Simulation summary

Formula; Symmetry; Case; Functional; Remark; Result
an isolated pair of neutral Re and Tl atoms; -; lowest electronic state found, relative to the separate atoms; scalar-relativistic ωB97M-V; "not checked against measurements; lacks spin-orbit coupling, which matters here"; "interatomic potential energy U(r) at r = 2 Å 5.041 eV; interatomic potential energy U(r) at r = 2.2 Å 1.646 eV; interatomic potential energy U(r) at r = 2.4 Å 0.080 eV; interatomic potential energy U(r) at r = 2.6 Å -0.510 eV"
the reaction RhCl(CO)2* + H* → Rh(CO)2* + HCl* on Rh(211) precovered with 11.2 H per nm²; -; 1.07 nm² cell; optB88-vdW//rev-vdW-DF2; "the same calculation in rev-vdW-DF2 missed its lab check on clean surfaces' barriers; the barrier may be too low, as DFT didn't follow the whole path; DFT didn't follow the whole path"; activation energy Ea (reference: reactants adsorbed separately) 1.34 eV
reaction NiCp(NO)* → Ni(NO)* + (Cp)* on Al/Ni-terminated NiAl(110) precovered with 4.3 C2H5 per nm²; -; slab cell with a surface area of 0.94 nm²; harmonic transition-state theory on RPBE//rev-vdW-DF2; "the layer rearranges into a higher form than its reference, and a lower one may exist; a lower path may have been missed; only an estimate, as no saddle converged; may be too fast, as any rise to the separated fragments isn't counted; the reactant is unbound in this method, so this means little"; "log10 of the forward rate constant in s⁻¹ at 200 °C -7.5; log10 of the forward rate constant in s⁻¹ at 300 °C -3.7; log10 of the forward rate constant in s⁻¹ at 400 °C -1.0"
α-AlF3(01-12) at its fivefold site; -; ligand transfer F* + SiCl(CH3)3 → Cl* + SiF(CH3)3, which hands Cl to a top Al atom (originally bonded to 5 F), 1.92 nm² cell; rev-vdW-DF2//r2SCAN+rVV10; "r2SCAN+rVV10 missed its lab check on barriers; a more strongly bound state lies off this path; the ligand ends on another atom"; overall barrier including desorption (largest rise from any state to a later one) 0.96 eV
otherwise hydrogen-covered Al₀.₅Ga₀.₅N(0001) surface; -; reaction NH2* + H* → NH3(g) (recombinative desorption) at two neighbouring top atoms (Ga-NH2 and Ga-H), top layer 75% H-covered, surface cell of 1.02 nm²; HSE06-D3(BJ)//r2SCAN+rVV10; "its k-points omit Γ, so the gap may be too wide; one random arrangement of the alloy; the surface rearranged as it relaxed"; "calculated band gap of the thin slab at the transition state (surface states included) 2.33 eV; calculated energy gap of the reacted thin slab including surface states once any gaseous product has left 1.98 eV; top of the slab's occupied states referenced to vacuum after the step once any gaseous product has left -5.88 eV; energy of the slab's lowest unoccupied state relative to the vacuum level after reaction and removal of any gas-phase product -3.90 eV"
solid Ga2(C5H4N)2(Me)4 (C5H4N has SMILES [c-]1ccccn1); -; molecular solid with C2/c symmetry, 4-formula-unit primitive cell, idealized ordered version of a disordered crystal; PBE0-D4//rev-vdW-DF2; "the same calculation in rev-vdW-DF2 missed its lab check on differences between like compounds; melting and decomposition are ignored; this method overstates metal-organics' vapor pressures, on average over tenfold"; "common logarithm of the equilibrium vapor pressure in Pa at 25 °C -4.5; common logarithm of the equilibrium vapor pressure in Pa at 100 °C -0.2; common logarithm of the equilibrium vapor pressure in Pa at 150 °C 1.7; common logarithm of the equilibrium vapor pressure in Pa at 200 °C 3.3; temperature at which the vapour pressure of the solid reaches 1 Torr 435 K"
amorphous In-Ga-Zn oxide (In:Ga:Zn = 1:1:4); -; "O atom (neighbours Zn at 1.89 Å (which has 3 O), Zn at 1.99 Å (4 O), In at 2.22 Å (4 O), In at 2.35 Å (6 O); 2.11 Å from the defect) at an O vacancy with one H 3.6 Å away (charge 0; as H on metal; the missing O was bonded to 2 In and 2 Zn; the metals nearest to the vacant site are In at 1.9 Å, In at 2.2 Å, Zn at 2.3 Å, Zn at 2.5 Å and In at 3.5 Å)"; LAK on r2SCAN geometries; "a learned potential made the glass; it may ionize in a larger cell; this form is never the stable one in HSE06"; "s-channel spin population in the atom's projector augmented-wave sphere 0.005 electrons; p-orbital spin population in the atom's PAW sphere 0.066 electrons"
cubic zirconium nitride; Fm3̄m, #225; under equibiaxial tensile strain in the (110) plane, relaxed along the normal; DFT-r2SCAN; past the first instability in r2SCAN; "lowest normal-mode frequency of a small supercell at biaxial strain ε = 10% (centre-of-mass translations omitted, negative for an unstable mode) -0.49 THz; lowest normal-mode frequency of a small supercell at biaxial strain ε = 12% (centre-of-mass translations omitted, negative for an unstable mode) -2.54 THz; lowest normal-mode frequency of a small supercell at biaxial strain ε = 20% (centre-of-mass translations omitted, negative for an unstable mode) -7.42 THz"
Cl diffusion along the Σ11 (113)[1-10] symmetric tilt grain boundary in bcc Mo; -; -; RPBE; the same calculation in r2SCAN missed its lab check; "migration activation energy Em of interstitial(cy) Cl parallel to [11̄0] 0.87 eV; migration activation energy Em of interstitial(cy) Cl parallel to [332̄] 3.36 eV"
amorphous Al2O3 between Ru(0001) electrodes; -; model's 7 Ru atoms bonded to nine Ru in the electrode in a stack; PBEsol on r2SCAN geometries; "atoms' shifts narrowly missed their lab check; one small model of the interface; the stack has a lower, rebuilt form"; "mean Ru 3d XPS binding-energy shift (initial-state approximation, referenced to the mean line position inside the electrode) -0.27 eV; Ru 3d ΔBE (initial state, min) vs. the electrode-interior average -0.29 eV; Ru 3d ΔBE (initial state, max) vs. the electrode-interior average -0.22 eV"
wurtzite GaN; P63mc; Ca on Ga's site next to Mn on Ga's site, in its lowest form at each charge; DFT-r2SCAN; not checked against measurements; "lowest eigenvalue of the elastic dipole tensor in charge state +1, with the Fermi level at the VBM (positive for lattice expansion) 7.2 eV; intermediate principal component of the defect elastic dipole in charge state +1, Fermi energy at the valence-band maximum, positive for a defect that expands the host 12.7 eV; maximum principal elastic dipole, charge +1, EF − E_VBM = 0 (positive for expansion) 15.0 eV"
a-InGaZnO₄ with each replaced O exchanged for 2 F, 7.7 per nm², starting from the bare surface; -; recoil ejection of InF from the surface, kick along the outward normal to the group InF as a whole with ligands that it shared with its neighbours, which has 2 In-O, 3 In-F and 1 F-Zn bonds to the surface and whose In lies 1.78 Å below the highest atom, 1.16 nm² cell at 0 K, one trajectory after a recoil of 9.486 eV, the departing fragment being the kicked atoms with any ligands that hung on them, less any that have broken away; r2SCAN molecular dynamics; "may be off, as the trajectory didn't conserve energy well; a learned potential made the glass"; "restoring force acting on the outgoing fragment, t = 157.57 fs 2.23 eV/Å; restoring force acting on the outgoing fragment, t = 214.37 fs 0.53 eV/Å; restoring force acting on the outgoing fragment, t = 289.99 fs 1.09 eV/Å"
α-cristobalite SiO₂(101) slab with single (Q3) silanols at a coverage of 4.9 nm⁻²; -; "Zr atom (in Cl2Zr; bonded to 2 Cl, and to 2 O of the surface) of the adsorbed product of the step O-H* + O-ZrCl3* → (O)2ZrCl2* + HCl (earlier: ZrCl4 binds at O-H and loses Cl as HCl), θ = 0.61 nm⁻²"; HSE06 ΔSCF on r2SCAN+rVV10 geometries; "not checked against measurements; the product may have lower forms; less sure for a transition metal in a compound"; Zr 3d5/2 CLS relative to Zr coordinated to 4 Cl in an isolated ZrCl₄ molecule -0.79 eV
hexagonal ruthenium; P6₃/mmc, #194; free-standing (101̄0) slab, 1.17 nm thick,, 10-atomic-layer film, two Ru-terminated surfaces, each with a first interlayer distance of 0.78 Å as cleaved, 8.7 Cl adatoms per nm² in an ordered array on the upper one; PBEsol on rescaled r2SCAN geometries; functionals differ widely on its moments; DOS(EF) normalised by the number of atoms in the conductor 1.21 states/(eV atom)
alpha-gallium oxide; R3̄c, #167; W_Ga, q = +3, w/o free-carrier scattering, directional avg.; PBEsol (partly with r2SCAN force constants) + T-matrix and Boltzmann transport; "the same calculation in r2SCAN missed its lab check on dopants that give free carriers; the defect's scattering is probably a little low"; "lattice thermal conductivity (LTC) with 1 × 10^17 defects/cm^3 at T = 300 K 15.2 W/m-K; lattice thermal conductivity at 300 K for a defect concentration of 1 × 10¹⁸ cm⁻³ 15.2 W/m-K; phononic thermal conductivity at 300 K with 1 × 10¹⁹ defects per cubic centimetre 14.6 W/m-K; phononic thermal conductivity at 300 K with 1 × 10²⁰ defects per cubic centimeter 11.5 W/m-K; κ_lat(300 K) at a defect concentration of 1×10²¹ cm⁻³ 5.99 W/m-K"
HZO; Pc, #7; Ti_Hf–La_Hf, polar orthorhombic phase, Hf and Zr in alternate (001) planes, charge 0, spin 1/2, about C1 symmetry, nucleus: O with 1 Ti at 1.86 Å, 1 Zr at 2.24 Å and 1 La at 2.60 Å, 2.23 Å from the atom with the most spin; DFT-HSE06; a lower, rearranged state exists; p-orbital spin population in the atom's PAW sphere 0.305 electrons
deprotonation of [Ni(CH₂N₅)₂(H₂O)₄] to [Ni(CH₂N₅)₂(OH)(H₂O)₃]⁻ and H⁺ in aqueous solution; -; ligand, in any protonation state: 5-aminotetrazolate; PBE0-D3(BJ)/SMD//B3LYP-D4 with 12 explicit outer waters; "the same calculation in ωB97M-V/SMD missed its lab check; the method's mean absolute error on like measurements is 2.2 log units; a species may have a lower form"; pKa (25 °C) 9.6
initially bare m-HfO₂(1̄11) after substitution of 6.9 O/nm² by 2 Br per O removed; -; removal of one surface atom as HfBr4(g), 1.31 nm² slab cell; RPBE//r2SCAN+rVV10; "not checked against measurements; a rebuilt layer, which a real surface needn't reach; an upper bound"; ΔE_removal at the most favorable site found, with any ligands drawn from the surface -1.30 eV
amorphous La2Si2O7; -; reaction La-O + NH3 → La-NH2 + H-O of one molecule with one La-O bond, mean over 3 typical bonds; r2SCAN+rVV10; "this method missed its lab check on reaction energies; a learned potential made the glass; the search is unsure in glasses with a metal; at some sites the attacked bond doesn't fully break; at some sites it includes a lasting rearrangement of the glass"; ΔEr with respect to the isolated gas molecule and the empty glass host (exothermic if < 0) 1.09 eV
a C dangling bond (backed by three Si, a C adatom over a second-layer C) near the interface of nitrided SiO2 on the polar faces of 4H-SiC; -; 0.5 Å into the amorphous SiO2 from interface 1, the Si face, (0001), of 4H-SiC against nitrided SiO2, total charge 0, reaction: C-H → bare C + H in a nearby bond; HSE06 + transition-state theory with a kT/h prefactor; "one path at one site in one model; more than one step, with one saddle converged; a lower spin state wasn't relaxed; this method missed its lab check"; "log10 kf (kf in s⁻¹, ZPE-corrected) at 125 °C -55.3; log10 kf (kf in s⁻¹, ZPE-corrected) at 400 °C -27.2"
α-Al2O3; R-3c; C on Al's site next to Mg on Al's site, charge +1, spin 1/2, about C1 symmetry, nucleus: Al with 6 O at 1.86 to 1.96 Å, 1.91 Å from the atom with the most spin; r2SCAN on HSE06 geometries; the isotropic part lacks core polarization; "a_iso(²⁷Al) -15.9 MHz; ²⁷Al dipolar hyperfine coupling b (A∥ = a_iso + 2b) 0.85 MHz"
amorphous indium-zinc oxide (1:1 In:Zn); -; "In atom (bonded to 6 O; to 5 O without the defect; 2.89 Å from the defect) at interstitial H (charge +1; as a hydroxyl; nearest metals In at 2.6 Å, In at 2.7 Å, In at 2.7 Å, In at 2.8 Å and In at 2.9 Å)"; DFT-r2SCAN; "not checked against measurements; a learned potential made the glass; without the cell's charged background, about 0.2 eV higher per unit of positive charge; with the core hole its sign may differ"; "initial-state indium 1s core-electron binding energy minus its mean value in the film without defects 0.09 eV; initial-state In 1s core-level shift (CLS) from the same atom's binding energy in the pristine structure 0.23 eV"
Sb atom inserted into amorphous Ni₅₀Ta₅₀; -; relaxed from the largest voids, site-averaged; RPBE on r2SCAN geometries; "not checked against measurements; a learned potential made the glass; other atoms move most in some hops"; saddle-point solution energy of the lowest-barrier hop vs. bulk Sb 2.44 eV
zinc-blende GaAs; F-43m; interstitial Ta, in its lowest form at each charge; DFT-HSE06; -; "transition level ε(+2/+1) measured from the VBM 0.89 eV; d(ET − EV)/dp, +2/+1 level -17 meV/GPa; pressure coefficient of EC − ε(+2/+1) 134 meV/GPa"
amorphous Si₂N₂O with 1.7 NH₂/nm², 3.4 OH/nm² and 3.4 NH/nm²; -; band of the Si-N stretch of NH2 bonded to Si (2 modes per cell), 1.2 nm² per periodic cell; r2SCAN+rVV10; "such values missed their lab check in r2SCAN+rVV10; one small patch, and a learned potential made the glass"; "lower end of the band's harmonic frequency range 879 cm^-1; highest harmonic normal-mode frequency within the band 909 cm^-1; ν̃_harm (E ⊥ surface) 904 cm^-1; IR frequency in the harmonic approximation, with the E-field along the surface 881 cm^-1"
gas-phase silylation Mo(CH2CHCH2)Cp(CO)2 + Si2Cl6 → Mo(SiCl3)Cp(CO)2 + SiCl3CH2CHCH2; -; -; ωB97X-D3(BJ); -; "r(Mo–C) of the reacting bond in the first reactant 2.20 Å; Mayer bond index for the Mo-C bond that reacts in the first reactant 1.98; Hirshfeld stockholder charge of the first reactant's molybdenum atom 0.38 e; reactive silicon–silicon bond length in the second reactant 2.31 Å; Si–Si Mayer BO (reacting bond of reactant 2) 0.90; Hirshfeld charge q(Si) at the reaction centre of the second reactant 0.24 e"
a regular As-As bond with added H near the interface of Al2O3 on As-terminated GaAs(001); -; 1.0 Å into the GaAs from interface 1, the upper As-terminated (001) face of GaAs against Al2O3; HISS; "one site in one model; a metastable level in HSE06; the same calculation in HSE06 missed its lab check"; ε(0/-1) − E_VBM, GaAs 0.36 eV
a free-standing (001) film of 6 cation layers cut from polar orthorhombic (Pca21) ZrO2; -; polar axis c, with 1 HCl taken up on each face per 27 Å² cell, faces named by its polarization as cut; HSE06 on r2SCAN+rVV10 geometries; "not checked against measurements; the film left that phase as it relaxed, and what it became depends on the search; sensitive to the arrangement of H; the k-mesh can miss a band edge"; electron affinity of the positive polar surface 3.80 eV
amorphous indium-gallium oxide (1:1 In:Ga); -; "O atom (of a hydroxyl; neighbours In at 2.22 Å (which has 5 O), In at 2.23 Å (5 O), In at 2.23 Å (6 O); H at 1.019 Å; 1.02 Å from the defect) at interstitial H (charge +1; as a hydroxyl; nearest metals Ga at 2.4 Å, In at 2.6 Å, In at 2.6 Å, In at 2.7 Å and In at 2.9 Å), smeared by 1 eV, energy axis anchored to the peak position measured for ZnO"; r2SCAN with half a core hole; "such values missed their lab check; a learned potential made the glass"; "O K-edge onset energy (σ = 0.25 Mb) 532.84 eV; absorption-weighted mean photon energy ⟨E⟩ at the O K edge from 528 to 548 eV 540.15 eV; location of the 1st of 3 maxima in the O K-edge absorption cross-section 534.5 eV; O K-edge absorption peak energy (2nd of 3 peaks) 540.4 eV; hν at O K-edge XAS peak 3 of 3 546.0 eV"
hexagonal tantalum nitride; P6̄2m, #189; vacancy-mediated Ni diffusion, substitutional on the Ta site, paired with V_Ta; PBEsol on r2SCAN geometries; "not checked against measurements; activation energies built on it missed their lab check"; "diffusion barrier along [001] 3.55 eV; upper limit of the migration energy within the (001) plane 4.15 eV; upper limit on the migration energy for diffusion in all three dimensions 4.15 eV; maximum saddle-point energy of the dopant-moving jumps, with the lowest dopant–vacancy pair as zero 0.96 eV"
orthorhombic Hf0.5Zr0.5O2 between W(001) electrodes with 6.0 more O per nm²; -; "O atom (bonded to 1 W at 2.00 Å and 2 Zr at 2.09 to 2.12 Å; 3.4 Å from the defect's centre; 2.1 Å into the orthorhombic Hf0.5Zr0.5O2 from the electrode's outer plane that the polarization points towards) at C on O's site (in the electrode's outer plane that the polarization points towards) in a stack"; PBEsol ΔSCF on r2SCAN geometries; "atoms' shifts narrowly missed their lab check; one small model of the interface; the stack has a lower, rebuilt form; atoms move off their sites"; "O 1s core-level shift (CLS) referenced to the same atom in the defect-free cell 0.67 eV; ΔEB^initial(O 1s) vs. the same atom without the defect 0.61 eV; final-state relaxation contribution to the O 1s BE shift vs. the same atom with no defect 0.06 eV"
aluminum nitride; -; Hf_Al–C_N, lowest-energy structure taken separately for each charge; DFT-HSE06; "a charge isn't stable at this strain; not checked against measurements"; "thermodynamic transition level ε(0/-1) relative to the valence band maximum at a hydrostatic volumetric strain of +1.5% 5.527 eV; thermodynamic transition level ε(0/-1) relative to the valence band maximum under +2% biaxial strain in the (001) plane 5.338 eV"